Calculations on PdAsS (P213) with r2SCAN yield a mean Bader basin volume (Pd) of 16.5 Å³, a mean Bader basin volume (As) of 17.8 Å³ and a mean Bader basin volume (S) of 19.5 Å³. With r2SCAN, we obtain for ErMo2Al4 (I4/mmm) a states at the Fermi level of 0.44 per eV per atom.